* K5Sc3F14 in P4/mnc, (001) surface: r2SCAN specific surface energy 0.41 J/m^2
* rock-salt CaS in Fm-3m: r²SCAN+rVV10 magnetic moment 0.00 μB/atom
* La8CoNi2 in Pbcm: r2SCAN formation energy per atom -0.13 eV atom⁻¹
* cubic perovskite BaO₃Zr: r2SCAN theoretical bandgap 3.73 eV; vs experiment: band gap 5.3 eV (cubic perovskite)
* gamma-CuI: r²SCANh theoretical minimum direct energy gap 2.45 eV, calculated density 5.74 g/cm^3; vs experiment: band gap 2.95 eV (298 K), density 5.6 g/cm³
* SiBCNH₃Cl₅ in P2₁/m, no. 11: r2SCAN formation energy per atom -0.90 eV atom⁻¹
* Bi₂MgTe₄ in R-3m, no. 166: evGW0 theoretical bandgap 1.33 eV
* φ-Al₁₀Mn₃, spin polarization neglected: r2SCAN calculated density 3.90 g/cm^3, cohesive energy (E_coh) 3.65 eV atom⁻¹, N(E_F) 0.652 per eV per atom; vs experiment: Al10Mn3 (P63/mmc): density 3.708 g/cm³ (X-ray)
* Mn6FeZnN2 in P4/mmm: r2SCAN cell volume per atom 12.2 Å³/atom
* Al₃Mn in Cmcm, no. 63: r2SCAN B_0 95 GPa
* CaNi₂Zn₃ in P6/mmm, no. 191: r2SCAN calculated density 6.37 g/cm^3, energy above the lowest-energy combination of other phases -37 meV atom⁻¹, cohesive energy (E_coh) 2.94 eV atom⁻¹, N(E_F) 0.50 per eV per atom
* SeSi in Pnma, no. 62: r²SCAN+rVV10 magnetic moment 0.00 μB/atom